Computed values

Calculations on orthorhombic PdPtCo2 (Pmmm) with r²SCAN yield a frequency of the lowest Γ-point optical mode (negative values denote imaginary frequencies) of -93.99 cm^-1. Calculations on tetragonal Zn2MgS2Se (I4mm) with PET-OMAD-S (machine-learned potential) yield a frequency of the lowest Γ-point optical mode (negative values denote imaginary frequencies) of 36.23 cm^-1. Calculations on monoclinic TaBiSr2O6 (C2/m) with MACE-MPA-0+D3(BJ) (machine-learned potential) yield a frequency of the lowest Γ-point optical mode (negative values denote imaginary frequencies) of 30.03 cm^-1. Calculations on FeGa2 (P4/mmm) with GGA-PBEsol (remark: not the ground state; doubtful) yield a frequency of the lowest Γ-point optical mode (negative values denote imaginary frequencies) of 130.0 cm^-1. Calculations on Au2SnBi (Pmmn) with PET-OMat-S (machine-learned potential) yield a frequency of the lowest Γ-point optical mode (negative values denote imaginary frequencies) of 19.87 cm^-1. With CHGNet 0.3.0 (machine-learned potential), we obtain for wurtzite ZnS (P63mc) (+1.5% biaxial strain in the (11-20) plane) a frequency of the lowest Γ-point optical mode (negative values denote imaginary frequencies) of 84.82 cm^-1. Calculations on tetragonal Al5PtRu5Nb (I-4m2) with GGA-PBEsol yield a frequency of the lowest Γ-point optical mode (negative values denote imaginary frequencies) of 101.8 cm^-1. With HSE, we obtain for hexagonal IrTlS2 (P63/mmc) a frequency of the lowest Γ-point optical mode (negative values denote imaginary frequencies) of 24.25 cm^-1. With PET-OMAD-S+D3(BJ) (machine-learned potential), we obtain for SbAsSe4 (P-1) a frequency of the lowest Γ-point optical mode (negative values denote imaginary frequencies) of 51.10 cm^-1. With GGA-PBEsol, we obtain for Li2NaTa3O9 (P-3m1) a frequency of the lowest Γ-point optical mode (negative values denote imaginary frequencies) of -114.7 cm^-1, a mean clamped-ion dielectric constant of 5.180, a direction-averaged n(0) of 2.276 and a birefringence (n_e − n_o) of -0.015. With PET-OMat-S (machine-learned potential), we obtain for tetragonal ZrAg2MgSe4 (I-4) a frequency of the lowest Γ-point optical mode (negative values denote imaginary frequencies) of 26.39 cm^-1. Calculations on tetragonal Sn5Co4Fe (P4/mmm) with PET-OMat-S (machine-learned potential) yield a frequency of the lowest Γ-point optical mode (negative values denote imaginary frequencies) of 29.09 cm^-1. With rVV10, we obtain for trigonal Sn3VSSe7 (P3m1) a frequency of the lowest Γ-point optical mode (negative values denote imaginary frequencies) of -67.43 cm^-1. With MACE-MPA-0 (machine-learned potential), we obtain for orthorhombic Zn3Ir5 (Cmmm) a frequency of the lowest Γ-point optical mode (negative values denote imaginary frequencies) of 37.88 cm^-1. With PET-OMAD-S+D3(BJ) (machine-learned potential), we obtain for trigonal Sn2Hf2S7Se (P3m1) a frequency of the lowest Γ-point optical mode (negative values denote imaginary frequencies) of 22.59 cm^-1. Calculations on rhombohedral PtNb7 (R-3m) with GGA-PBEsol yield a frequency of the lowest Γ-point optical mode (negative values denote imaginary frequencies) of 99.80 cm^-1.